{"formula": "SnGe2Se3", "sg": "P-3m1, No. 164", "case": "(0001) in-plane biaxial strain of +1%", "xc": "DFT-PBEsol", "cell length a [Å]": 4.059, "lattice parameter c [Å]": 9.795, "crystallographic density Dx [g/cc]": 5.950, "⟨dNN⟩ [Å]": 2.834, "shortest Sn–neighbor distance in the first coordination shell [Å]": 2.953, "longest center-to-vertex distance in the Sn coordination polyhedron [Å]": 2.953}
{"formula": "BiAgCs2IBr5", "sg": "I4mm, No. 107", "xc": "DFT-PBEsol", "cell length a [Å]": 7.937, "lattice parameter c [Å]": 11.51, "crystallographic density Dx [g/cc]": 5.079, "⟨dNN⟩ [Å]": 3.021, "shortest Br–neighbor distance in the first coordination shell [Å]": 2.726, "longest center-to-vertex distance in the Br coordination polyhedron [Å]": 2.872}
{"formula": "Al6Ni4HfBa", "sg": "P6/mmm, No. 191", "case": "(0001) in-plane biaxial strain of +2.4%", "xc": "DFT-PBEsol", "cell length a [Å]": 5.398, "lattice parameter c [Å]": 7.775, "crystallographic density Dx [g/cc]": 6.030, "⟨dNN⟩ [Å]": 2.572, "shortest Al–neighbor distance in the first coordination shell [Å]": 2.444, "longest center-to-vertex distance in the Al coordination polyhedron [Å]": 2.699}
{"formula": "rocksalt LiH", "case": "(111) in-plane biaxial strain of -1.2%", "xc": "DFT-PBEsol", "cell length a [Å]": 3.950, "crystallographic density Dx [g/cc]": 0.856, "⟨dNN⟩ [Å]": 1.975, "shortest H–neighbor distance in the first coordination shell [Å]": 1.975, "longest center-to-vertex distance in the H coordination polyhedron [Å]": 1.975, "ε⊥ (normal to the (111) plane) [%]": 0.110, "experiment": "unstrained LiH (NaCl type, Fm-3m): a = 4.08 Å (298 K); unstrained LiH (cubic, Fm-3m): density = 0.78 g/cm³ (298 K)"}